Computed values

## BN [P6_3/mmc, no. 194]
r2SCAN+rVV10 results
net magnetic moment: 0.00 μB per atom

## ZnCu2SiS4 [C2/m, no. 12]
r2SCAN+rVV10 results
net magnetic moment: 0.00 μB per atom